Calculated properties

r2SCAN meta-GGA gives Hf4C3O (space group Cmmm) a cell volume per atom of 12.2 Å3/atom.

MACE-MPA-0 (machine-learned potential) predicts that ScMg₃AlO₆ (space group #160) has a formation energy from the elements of -3.06 eV per atom.

r2SCAN meta-GGA gives Ca₂VO₄ (space group #139) a formation energy from the elements of -3.10 eV per atom.

PET-OMat-S (machine-learned potential) predicts that Hf₃PdCoAuAl₃ (space group #174) (remark: without LO-TO splitting) has a maximum zone-center phonon frequency (no LO-TO splitting) of 322 cm⁻¹.

DFT (PBEsol) predicts that alpha-Mg ((0001) in-plane biaxial strain of +1%) (remark: doubtful: the k-mesh, or the interpolation on it, may be too coarse) has a lowest q = 0 optical phonon frequency ν_opt (minus sign if imaginary) of 129.5 cm⁻¹.

rMS-RPBEl predicts that C₄H₇N₃Se₂ (space group #14) (remark: doubtful: the cells may differ in a second way, such as a distortion that only some of them made, so their differences needn't come from the stated change) has a theoretical lowest direct band-gap energy E_dir of 1.260 eV.

MACE-MPA-0 (machine-learned potential) gives MnFeF₆ (space group #148) (remark: not the ground state) a lowest q = 0 optical phonon frequency ν_opt (minus sign if imaginary) of -165.0 cm⁻¹.

PET-OMat-S (machine-learned potential) gives Mg₃NiO₄ (space group #65) a cell volume per atom of 9.6 Å3/atom.

r2SCAN meta-GGA gives LiSr₂AuO₄ (space group #123) a direction-averaged hole mass mh (harmonic mean) of 1.340 m0.

r2SCAN meta-GGA predicts that MnAu6Ag2 (space group C2/m) (+1.2% biaxial strain in the (100) plane) has a unit cell dimension a of 9.101 Å, a lattice parameter b of 4.099 Å, a c-axis lattice parameter of 8.860 Å, a ρ_calc of 15.41 g/cc, an average nearest-neighbor distance ⟨dNN⟩ of 2.861 Å and a smallest first-neighbour distance of silver of 2.865 Å.

r2SCAN meta-GGA gives CuZnS₂O₈ (space group #12) ((001) in-plane biaxial strain of +0.75%) a cell volume per atom of 11.2 Å3/atom.

HSE06+D3 predicts that ordered In₀.₅Ga₀.₅S₀.₅Se₀.₅ (space group #160) ((0001) in-plane biaxial strain of -0.8%) has a cell volume per atom of 25.5 Å3/atom.